compound, symmetry, functional, formation energy [eV atom⁻¹], measured
Dy1 Fe1 Ni1 Si2, I-4m2, r²SCAN, -0.72, -
L21 Pd2ZrSn, -, r²SCAN, -0.75, -
La2Rh, I4/mcm, GGA-PBE, -0.47, -
Au1 Cu1 O3, Cc, r2SCAN+rVV10, -0.37, -
BaIn2GeTe6, C2/m, r2SCAN+rVV10, -0.64, -
ZrCuAuSn, P63mc, r²SCAN, -0.37, -
Be2 N2 Zn1, R-3m, HSE, -0.61, -
rock salt CdO, -, r²SCAN, -1.26, "formation enthalpy = -60.86 kcal/mol, or -1.32 eV/atom (cubic, 298 K)"